Computed values

compound & symmetry & system & experiment & theory & result \\
\hline
C2 Si1 V1 & No. 166 & - & - & r2SCAN & bulk modulus 273 GPa \\
ramsdellite MnO2 & Pnma & - & - & r2SCAN+U & elastic shear modulus 83 GPa; modulus of elasticity 211 GPa \\
Cr1 O6 Rh1 Sr2 & No. 36 & - & - & r2SCAN+U & density 5.76 g cm⁻³; electronic DOS g(EF) 0.533 per eV per atom \\
Ni2 S4 Si1 & No. 129 & - & - & r2SCAN+rVV10 & cell volume per atom 20.1 A^3/atom \\
Mg1 O4 S1 & No. 82 & - & - & HSE06 & calculated bandgap energy 7.39 eV \\
θ-Ni2Si & - & - & Ni2Si (Pnma): band gap 0 eV (metallic, no gap) & r2SCAN & calculated bandgap energy 0.00 eV \\
zincblende AlSb & - & - & band gap 1.6 eV (300 K) & PBE & calculated bandgap energy 1.24 eV \\
F6 Li2 Ru1 & No. 136 & - & - & r2SCAN & cell volume per atom 10.8 A^3/atom \\
Br2 I6 Na6 Pd1 & No. 225 & - & - & r2SCAN+rVV10 & net spin moment 0.00 μB/atom \\
Cl6 Cs2 Mn1 Pd1 & No. 139 & - & - & r2SCAN+U+rVV10 & E_form -1.63 eV atom⁻¹ \\
Co1 Fe2 Ni1 Se8 & No. 14 & double counting: fixed, kelvin: 600 & - & PBEsol+DMFT at 600 K with a fixed double counting, paramagnetic & paramagnetic DMFT band gap 0.0 eV; DFT+DMFT mass enhancement factor 1.9; coefficient of the T-linear electronic heat capacity per formula unit in DMFT 50.0 mJ/(mol K²); largest persistent on-site moment along one axis in the paramagnetic DMFT solution 0.8 μB; largest instantaneous local magnetic moment along one axis from DMFT 1.62 μB \\
Fe11 Ga5 Mn4 & No. 123 & - & - & r2SCAN & largest atomic magnetic moment 3.16 μB; magnetisation μ0M 1.86 T; absolute value of the spin polarization at EF 66 %; FM stabilisation energy against the most favourable competing order 10 meV per magnetic atom \\
SrAl2Ge2 & I4/mmm & - & - & r2SCAN & cell volume per atom 22.4 A^3/atom \\
Co4 P3 Si1 & No. 6 & - & - & r2SCAN & E_form -0.52 eV atom⁻¹ \\
WC-type TaN & - & - & - & r2SCAN & net spin moment 0.00 μB/atom \\
Ag2 Cl8 Fe1 Li3 & No. 12 & - & - & r2SCAN+U & density 3.28 g cm⁻³; formation energy with respect to competing phases 45 meV atom⁻¹ \\